DFT results

(110) rs-MgO/rs-BeO SL, 4/2 cation-layer stacking, stress-free by LDA (remark: not checked against measurements) → energy relative to 0.667 rock-salt MgO + 0.333 wurtzite BeO 212.0 meV per formula unit